Simulation summary

MnPt3Zn4 (#139)
functional: r2SCAN
magnitude of the Mn spin magnetic moment with spin-orbit coupling: 3.88 μB
total spin magnetization with SOC: 3.72 μB per formula unit

RhPt6Al (#123)
functional: r2SCAN
magnitude of the Rh spin magnetic moment with spin-orbit coupling: 0.64 μB
magnitude of the Pt spin magnetic moment with spin-orbit coupling: 0.14 μB
total spin magnetization with SOC: 1.43 μB per formula unit

NaTlOsCl6 (#5)
functional: r2SCAN+rVV10
magnitude of the Os spin magnetic moment with spin-orbit coupling: 1.08 μB

Ba8Y4CuW3O24 (#139)
functional: r2SCAN+U
magnitude of the Cu spin magnetic moment with spin-orbit coupling: 0.71 μB

FePt3Cu2 (#65)
functional: r2SCAN
magnitude of the Fe spin magnetic moment with spin-orbit coupling: 3.45 μB
magnitude of the Pt spin magnetic moment with spin-orbit coupling: 0.12 μB

Ba3Ce2PaP6 (#12)
functional: r2SCAN+rVV10
magnitude of the Ce spin magnetic moment with spin-orbit coupling: 0.57 μB
total spin magnetization with SOC: 0.97 μB per formula unit

Na3Ce2HfS6 (#12)
functional: r2SCAN
magnitude of the Ce spin magnetic moment with spin-orbit coupling: 1.01 μB

K2MgUS4 (P2/m)
functional: r2SCAN+rVV10
magnitude of the U spin magnetic moment with spin-orbit coupling: 1.78 μB
total spin magnetization with SOC: 1.91 μB per formula unit

PbPaCl6 (#12)
functional: r2SCAN+rVV10
magnitude of the Pa spin magnetic moment with spin-orbit coupling: 0.86 μB
total spin magnetization with SOC: 0.94 μB per formula unit

Ra4US6 (R-3c)
functional: r2SCAN+rVV10
magnitude of the U spin magnetic moment with spin-orbit coupling: 1.80 μB
total spin magnetization with SOC: 1.90 μB per formula unit

MnTl2SnPo4 (#121)
functional: r2SCAN+rVV10
magnitude of the Mn spin magnetic moment with spin-orbit coupling: 4.42 μB

Ba2AmS6 (#137)
functional: r2SCAN+rVV10
magnitude of the Am spin magnetic moment with spin-orbit coupling: 5.26 μB
total spin magnetization with SOC: 4.85 μB per formula unit

Sr2LaIrO6 (#12)
functional: r2SCAN
magnitude of the Ir spin magnetic moment with spin-orbit coupling: 0.74 μB

VTe3 (#14)
functional: r2SCAN+rVV10
magnitude of the V spin magnetic moment with spin-orbit coupling: 1.93 μB

Rb2PtNp3O12 (#166)
functional: r2SCAN
magnitude of the Np spin magnetic moment with spin-orbit coupling: 0.92 μB
total spin magnetization with SOC: 0.95 μB per formula unit

CuWO4 (P21/c)
functional: r2SCAN
magnitude of the Cu spin magnetic moment with spin-orbit coupling: 0.65 μB

BaFePuO6 (#163)
functional: r2SCAN+U
magnitude of the Fe spin magnetic moment with spin-orbit coupling: 3.96 μB
magnitude of the Pu spin magnetic moment with spin-orbit coupling: 1.10 μB
total spin magnetization with SOC: 5.95 μB per formula unit

FeSn2F11 (#72)
functional: r2SCAN+U
magnitude of the Fe spin magnetic moment with spin-orbit coupling: 4.09 μB

Tl3CoBr6 (#36)
functional: r2SCAN+U+rVV10
magnitude of the Co spin magnetic moment with spin-orbit coupling: 2.57 μB
total spin magnetization with SOC: 2.32 μB per formula unit

Rb2Np3HfO12 (#166)
functional: r2SCAN
magnitude of the Np spin magnetic moment with spin-orbit coupling: 0.92 μB

MnPd4Au3 (#139)
functional: r2SCAN
magnitude of the Mn spin magnetic moment with spin-orbit coupling: 4.25 μB
total spin magnetization with SOC: 4.82 μB per formula unit

BiCu6O8Br (Fm-3m)
functional: r2SCAN
magnitude of the Cu spin magnetic moment with spin-orbit coupling: 0.57 μB

Ag2CmO4 (#15)
functional: r2SCAN
magnitude of the Cm spin magnetic moment with spin-orbit coupling: 6.25 μB
total spin magnetization with SOC: 5.84 μB per formula unit

HfTi5In2 (#139)
functional: r2SCAN
magnitude of the Hf spin magnetic moment with spin-orbit coupling: 0.42 μB

TaCrPt2 (#123)
functional: r2SCAN
magnitude of the Ta spin magnetic moment with spin-orbit coupling: 0.38 μB
magnitude of the Cr spin magnetic moment with spin-orbit coupling: 2.63 μB
total spin magnetization with SOC: 2.30 μB per formula unit

Ti2VIr (#225)
functional: r2SCAN
magnitude of the V spin magnetic moment with spin-orbit coupling: 1.82 μB
total spin magnetization with SOC: 1.88 μB per formula unit

CsYbCoS3 (#63)
functional: r2SCAN+rVV10
magnitude of the Yb spin magnetic moment with spin-orbit coupling: 0.58 μB
magnitude of the Co spin magnetic moment with spin-orbit coupling: 2.26 μB

CsNaUCl6 (P-31c)
functional: r2SCAN+U
magnitude of the U spin magnetic moment with spin-orbit coupling: 1.77 μB
total spin magnetization with SOC: 1.90 μB per formula unit

MoCr2Pt8 (#12)
functional: r2SCAN
magnitude of the Cr spin magnetic moment with spin-orbit coupling: 3.04 μB

MnRh2Ir8 (#12)
functional: r2SCAN
magnitude of the Mn spin magnetic moment with spin-orbit coupling: 3.42 μB
magnitude of the Rh spin magnetic moment with spin-orbit coupling: 0.15 μB
total spin magnetization with SOC: 2.30 μB per formula unit

Ra3Fe2CmO9 (P-3m1)
functional: r2SCAN+U
magnitude of the Fe spin magnetic moment with spin-orbit coupling: 3.81 μB
magnitude of the Cm spin magnetic moment with spin-orbit coupling: 4.66 μB

Tl2AcMnO6 (#1)
functional: r2SCAN
magnitude of the Mn spin magnetic moment with spin-orbit coupling: 3.19 μB